Simulation summary

| crystal | symmetry | theory | remark | isotropic aggregate V_S [km/s] | elastic Debye temperature θ_D [K] |
|---|---|---|---|---|---|
| Nb4VRu | Cmmm | PET-OMAD-S (machine-learned potential) | - | 2.471 | 328.6 |
| Zr8N8TeSe3 | Imm2 | PET-OMAD-S (machine-learned potential) | - | 3.378 | 451.7 |
| RbNbI4Cl2 | P-1 | PBEsol | - | 1.075 | 109.2 |
| AuSbS2 | P-1 | PBEsol | - | 1.234 | 139.7 |
| Hf4Bi3Sb5 | Fmm2 | PET-MAD-S 1.6 (machine-learned potential) | - | 1.786 | 203.3 |
| Mn4VPtC2 | Immm | MACE-MPA-0 (machine-learned potential) | doubtful: it relaxed to a cell whose proportions differ from the given one's by over 8% | 3.063 | 465.8 |
| NaLi3Mn2Br4Cl4 | Pm | MACE-MPA-0 (machine-learned potential) | - | 1.796 | 206.8 |
| Sr4LiAg3Te4F4 | I-42m | PET-MAD-S 1.6 (machine-learned potential) | - | 1.995 | 234.3 |